Calculated properties

crystal & space group & system & theory & remark & result \\
\hline
KNa8In4 & I4/mmm & - & phonons alone in r2SCAN, at 300 K & - & electronic mean free path ℓ at T = 300 K from r²SCAN, with any spin–orbit coupling correction included 10.1 nm; ρ$_{ph}$(300 K) from r2SCAN with any SOC correction 18.38 uOhm cm \\
C54 titanium digermanide & - & - & r2SCAN & - & heat of formation -0.40 eV per atom \\
Ho$_6$WO$_{12}$ & R-3 & - & r2SCAN & - & r2SCAN-BTE κ$_l$ ∥ a at 300 K 3.85 W m-1 K-1; BTE-calculated b-direction phonon thermal conductivity κ$_{ph}$ at 300 K in r2SCAN 3.85 W m-1 K-1; lattice thermal conductivity along [001] at 300 K obtained by solving the BTE with r2SCAN force constants 5.10 W m-1 K-1; phonon mean free path at 50% cumulative lattice thermal conductivity at 300 K (BTE, r2SCAN) 50.5 nm; isotopically pure average lattice thermal conductivity at 300 K (r2SCAN, BTE) 4.27 W m-1 K-1; relative weight of four-phonon processes in the scattering of heat-conducting phonons at 300 K (r2SCAN Boltzmann transport) 9.5 % \\
Ca$_2$Ge$_3$O$_8$ & C2/m & wavelength: 193, thickness: 2000, diameter: 80, bias: 5, gap: HSE06, bands: semilocal, electron mobility: 50 & HSE06, with r2SCAN's spin-orbit correction & with an input set by hand & calculated photodiode band gap 5.06 eV \\